DFT results

Task: estimate the PBEsol result for Al2Se2Te (space group I41md) (at 4 GPa).
Answer: atomic volume 24.6 Å^3/atom

Q: What does rMS-RPBEl give for Ca₂MgF₆ (space group P3̄1m)?
A: The atomic volume is 14.4 Å^3/atom.